Calculated properties

Formula & Case & Functional & Remark & Smallest bond length d(O–La) [Å] & Longest O–La bond [Å] & Length of the O-C bond to the adsorbed species [Å] \\
\hline
bare hexagonal La2O3(0001) surface & surface O atom (bonded to 3 La, and to C of the adsorbate; 0.5 Å above the adsorbate-free surface's top heavy atom) beside intact adsorbed acetic acid, at a coverage of 0.83/nm² & r2SCAN+rVV10 & at best metastable, as a reacted form is lower & 2.45 & 2.63 & 1.42 \\